First-principles data

We ran r²SCAN on Cr₂Rh₆Pt (C2/m, no. 12) and found that its energy of formation is -0.13 eV/atom.
We ran r²SCAN on Ba₂Pd₄AuGa₃ (P4̄m2, no. 115) and found that its energy of formation is -0.66 eV/atom.
When MgRhP (P6̄2m, no. 189) is calculated with r²SCAN, the energy of formation is -0.81 eV/atom.
We ran r²SCAN on Sc₅MgRu₆ (Immm, no. 71) and found that its energy of formation is -0.43 eV/atom.
We ran r²SCAN on Sc₂ZrRh₃ (P4/mmm, no. 123) and found that its energy of formation is -0.98 eV/atom.
We ran r²SCAN on Sc₆ZnAl₃ (P2₁/m, no. 11) and found that its energy of formation is -0.37 eV/atom.
We ran r²SCAN on RbNF₆ (R3̄, no. 148) and found that its energy of formation is -0.79 eV/atom.
We ran r²SCAN on Pd₇B₃ (P6₃mc, no. 186) and found that its energy of formation is -0.25 eV/atom.